According to r2SCAN ΔSCF on HSE06 geometries, a Si atom (bonded to 2 O at 1.62 to 1.65 Å and 2 Si at 2.38 to 2.40 Å; 0.3 Å into the Si0.5Ge0.5 from the Si0.5Ge0.5/SiO2 interface at the channel's lower face) in a stack of HfO2/SiO2 on strained Si0.5Ge0.5(001) with the in-plane lattice constant of Si (remark: atoms' shifts narrowly missed their lab check; one small model of the interface; the alloy is an ordered stand-in; the frozen core made Si's shifts 12% too large in test molecules) has a ΔE_B(Si 2p) referenced to the average line position inside the Si0.5Ge0.5 of 1.78 eV.
At the scalar-relativistic r2SCAN level, an isolated neutral Sr–Y atom pair (vs. E_cm, classical scattering on the repulsive part of V(r), lowest state found) (remark: not checked against measurements) shows a MTCS at 100 eV of 5.16 Å², a MTCS at 300 eV of 3.13 Å², a MTCS at 1000 eV of 1.62 Å² and a MTCS at 3000 eV of 0.840 Å².
According to r2SCAN, PtAl2 (platinum dialuminide) in No. 225 (cubic fluorite phase, [110] tensile loading, zero lateral and shear stresses) has a Young's modulus E in the linear elastic regime of 124 GPa.
According to harmonic transition-state theory on rev-vdW-DF2, the reaction HCOOH* → HCOO* + H* on Rh(111) precovered with 9.9 CO per nm² (1.01 nm² cell) (remark: this method missed its lab check on clean surfaces' barriers; the barrier may be too high, as the path starts above the reactants' lowest state) has a log10(k_1/s⁻¹), forward step, T = 200 °C of 4.5, a log10(k_1/s⁻¹), forward step, T = 300 °C of 5.9, a log10(k_1/s⁻¹), forward step, T = 400 °C of 6.9 and a log10 of the site-normalized backward rate constant in s⁻¹ at unit coverages, 300 °C of 8.8.
According to transition-state theory on rev-vdW-DF2//r2SCAN+rVV10, bis(ethylcyclopentadienyl)ruthenium adsorbed on a full inhibitor layer of acetylacetone (enol) (bound by Hacac → C5H7O2* + ½ H2; 2.7 per nm²), less one molecule per cell, on bare (110) face of tungsten (cell footprint 1.48 nm²) (remark: not checked against measurements; with estimated vibrations) has an Arrhenius E_a for molecular desorption at 250 °C of 1.47 eV, a log10 k_des (k_des in s⁻¹) for desorption of the intact molecule at 150 °C of 1.1, a log10 k_des (k_des in s⁻¹) for desorption of the intact molecule at 250 °C of 4.5 and a log10 k_des (k_des in s⁻¹) for desorption of the intact molecule at 350 °C of 6.8.
According to rev-vdW-DF2, the band of the antisymmetric C-H stretch of CH2 bonded to C and N (2 modes per cell) at the reacting site before the step O-H* + O-Hf(NEtMe)3* → (O)2Hf(NEtMe)2* + HNEtMe (earlier: Hf(NEtMe)4 binds at O-H and loses NEtMe as HNEtMe) on amorphous SiO2 surface carrying 4.1 × 10¹⁴ OH/cm² (cell covering 1.5 square nanometres) (remark: such values missed their lab check in r2SCAN+rVV10; one small patch, and a learned potential made the glass) has an intensity-weighted centroid of the harmonic frequencies of 2878 cm^-1.
At the ωB97M-V//ωB97X-D3(BJ) level, gas-phase elimination of an atomic bromine anion from SiHFClBr⁻ to leave SiHFCl (remark: not checked against measurements) shows an E_diss at 0 K of 1.33 eV.
According to PBEsol on HSE06 geometries, interstitial N in wurtzite AlN in P63mc (charge -2, spin 1/2, about Cs symmetry, nucleus: Al with 5 N at 1.92 to 2.06 Å, 1.97 Å from the atom with the most spin) (remark: this charge is never the stable one) has a spin density integrated over the atom's Voronoi cell of 0.019 electrons.